bixbyite In2O3 [Ia-3], Mo on In's site, charge +1, spin 1, on the In site with 6 O at a mean 2.19 Å, about C2 symmetry, nucleus: In with 6 O at 2.17 to 2.27 Å, 3.38 Å from the atom with the most spin, mean of 2 alike by PBEsol on HSE06 geometries => quadrupolar coupling constant CQ of ¹¹⁵In 170 MHz, atomic spin population (Voronoi partitioning) 0.018 electrons